{"compound": "HfC", "space_group": "Fm-3m", "system": "dissolved Al, rich limits set by the pure elements or spontaneous vacancies, ignoring other compounds", "method": "RPBE on r2SCAN geometries", "remark": "the same calculation in r2SCAN missed its lab check; this route is in doubt", "Q (V_Hf mechanism, equilibrium, Hf-rich, from the most stable site) [eV]": 10.89, "equilibrium Ea for Hf-vacancy-assisted diffusion from the ground-state site, C-rich [eV]": 9.77}
{"compound": "amorphous Ga-Zn oxide (Ga:Zn = 1:2)", "system": "metal atom (of those within 4 Å) whose 1s level changes most at interstitial H (charge +1)", "method": "HSE06 on r2SCAN geometries", "remark": "such values missed their lab check; a learned potential made the glass; most sites include a lasting rearrangement of the glass", "site-averaged magnitude of the ⁷¹Ga NMR quadrupolar coupling C_Q (10 such Ga sites) [MHz]": 16.7, "absolute ⁷¹Ga C_Q (lowest of 10 sites where that metal is Ga) [MHz]": 9.8, "maximum absolute ⁷¹Ga quadrupolar coupling constant C_Q among 10 sites where that atom is Ga [MHz]": 37.8, "site-to-site variation (1σ) in the magnitude of the ⁷¹Ga nuclear quadrupole coupling constant C_Q among 10 gallium sites [MHz]": 8.5}
{"compound": "m-HfO2", "system": "Nb_{Hf}-Sr_{Hf} associate, charge -2, spin 1/2, about C1 symmetry, nucleus: Hf with 7 O at 2.05 to 2.24 Å, 3.39 Å from the atom with the most spin", "method": "r2SCAN on HSE06 geometries", "net unpaired spin inside the atomic Voronoi polyhedron [electrons]": 0.007}
{"compound": "interstitial H in amorphous In-Ga oxide (In:Ga = 1:2)", "system": "180-atom sample no. 2", "method": "DD-PBE0", "remark": "a learned potential made the glass; the activation energy is too high, to judge by measurements", "percolation threshold energy for long-range hopping above the most stable site, charge state +1 [eV]": 1.21}
{"compound": "surface-bound SiH on the (100) facet of rhodium", "system": "periodic surface cell of 1.16 square nanometres", "method": "RPBE//rev-vdW-DF2", "remark": "lies above a mixture of thinner and denser layers in rev-vdW-DF2", "average formation energy per adsorbate at a coverage of 2.6 nm⁻², relative to gas-phase SiH4 and H2 [eV]": -2.14}
{"compound": "β-phase Si3N4(0001) with surface densities of 6.0 nm⁻² for fluorine and 6.0 nm⁻² for NH", "system": "ligand transfer F* + Ga(NMe2)3 → NMe2* + GaF(NMe2)2, which hands NMe2 to a top Si atom (originally bonded to 3 N and 1 F), in-plane supercell area: 1.50 nm2", "method": "HSE06-D3(BJ)//r2SCAN+rVV10", "remark": "not checked against measurements", "E_ads before reaction (negative = bound) [eV]": -0.75, "reaction energy ΔE = E(separated products) − E(separated reactants) [eV]": 0.17, "reaction energy from the separated reactants to the adsorbed products, before desorption [eV]": -0.39, "energy of the desorbed gaseous product relative to its adsorbed state [eV]": 0.55}
{"compound": "hydroxylated α-cristobalite SiO2(101) (single silanols, 4.9 OH/nm²)", "system": "reaction O-H* + SiCl4 + NH3 → O-SiCl3* + NH3·HCl (first ligand exchange), computational cell spanning 1.63 nm^2", "method": "transition-state theory on r2SCAN+rVV10", "remark": "this method missed its lab check on barriers", "base-10 logarithm of the forward reaction rate constant (s⁻¹) from the adsorbed complex at 100 °C": 6.0, "base-10 logarithm of the forward reaction rate constant (s⁻¹) from the adsorbed complex at 200 °C": 7.0, "base-10 logarithm of the forward reaction rate constant (s⁻¹) from the adsorbed complex at 300 °C": 7.7, "base-10 logarithm of the forward reaction rate constant (s⁻¹) from the adsorbed complex at 400 °C": 8.2}
{"compound": "beta-Ga2O3", "space_group": "C2/m", "system": "Ca_{Ga} center, 6-fold O-coordinated Ga site, mean distance 2.00 Å, total magnetic moment 2 μB for q = +1 and 1 μB for q = 0, metastable configuration for q = 0", "method": "HISS", "remark": "such values missed their lab check", "PL band width W(0 K) for electron capture by the +1 state [eV]": 0.59}
{"compound": "wurtzite AlN", "space_group": "P6_3mc", "system": "C_{N}-Hf_{Al} associate, charge -1, spin 1/2, about Cs symmetry, nucleus: Hf with 1 C at 2.05 Å and 3 N at 2.06 to 2.14 Å, part of the defect and with the most spin", "method": "r2SCAN on HSE06 geometries", "remark": "hardly checked against measurements for such a metal; the orbital term is left out, and may be large; the isotropic part lacks core polarization", "¹⁷⁷Hf isotropic hyperfine parameter a_iso [MHz]": 95.7, "axial part (A∥ − A_iso)/2 of the ¹⁷⁷Hf hyperfine tensor [MHz]": 22.3}
{"compound": "bixbyite In2O3", "space_group": "Ia-3", "system": "Ag on In's site, on the In site with 6 O neighbours at a mean 2.18 Å, net spin 1 μB at charge +1 and 0 μB at charge 0, in a metastable form at charge 0", "method": "HSE06", "remark": "a lower electronic state was found; such energies were too low in their lab check", "vertical optical emission energy, conduction band to defect, charge +1 before capture [eV]": 0.61, "vertical excitation energy from the defect level to the CBM, initial charge state 0 [eV]": 2.33}
{"compound": "coherently strained Si0.5Ge0.5 on (001) silicon", "system": "Ge atom (bonded to 4 Si at 2.39 to 2.40 Å; 3.9 Å from the defect's centre; 0.7 Å into the Si0.5Ge0.5 from the interface) at a Si vacancy (charge 0; 3.5 Å into the Si0.5Ge0.5 from the interface) in a stack", "method": "HSE06", "remark": "one small model of the interface", "IAO atomic charge of germanium in the electronic ground state [e]": -0.09}
{"compound": "splitting of surface-bound Al(CH3)2Cl into surface-bound Al(CH3)2 and Cl on the Al/Sc-terminated (111) face of Al3Sc already carrying 7.7 adsorbed bromine atoms per square nanometer", "system": "periodic surface cell of 1.16 square nanometres", "method": "harmonic transition-state theory on r2SCAN+rVV10//rev-vdW-DF2", "remark": "the same calculation in rev-vdW-DF2 missed its lab check on clean surfaces' barriers; the saddle has no imaginary mode on a rigid slab; any barrier to entering the layer is left out; the saddle is mainly another motion than the bond's breaking; may be too fast, as any rise to the separated fragments isn't counted", "log10 γ (reaction probability per gas-phase collision with the surface, no blocking by the layer, 300 °C)": -10.7}
{"compound": "Pd2Si", "space_group": "P-62m", "system": "interstitial Cl, under 1 bar each of HCl and H2, if no compound forms", "method": "PBEsol on rescaled r2SCAN geometries", "remark": "not checked against measurements", "log10 of the chlorine solubility (atoms per host atom) at 100 °C": -52.0, "log10 of the chlorine solubility (atoms per host atom) at 400 °C": -31.1, "log10 of the chlorine solubility (atoms per host atom) at 800 °C": -21.4}
{"compound": "hexagonal BN", "system": "O_{N}-Si_{B} associate, at the measured lattice, charge +1, spin 1/2, about Cs symmetry, nucleus: B with 2 N at 1.40 to 1.43 Å and 1 O at 1.47 Å, 2.68 Å from the atom with the most spin, mean of 2 alike", "method": "PBEsol on HSE06 geometries", "isotropic component of the boron-11 hyperfine interaction [MHz]": -1.24, "¹¹B anisotropic hyperfine constant b (A∥ = a + 2b) [MHz]": 0.77, "nuclear quadrupole coupling constant of ¹¹B [MHz]": -3.16, "net unpaired spin inside the atomic Voronoi polyhedron [electrons]": 0.007}
{"compound": "In atom inserted into amorphous La2Si2O7", "system": "q = +3, midgap Fermi level, mean over the most stable site in each supercell", "method": "HSE06 on r2SCAN geometries", "remark": "not checked against measurements; a learned potential made the glass", "solution energy referenced to the isolated In atom [eV]": -1.36}
{"compound": "W_Mo with adjacent adsorbed H in monolayer 2H-MoTe2 without substrate", "method": "r2SCAN+rVV10", "stable defect charge q (EF = midgap) [e]": 1}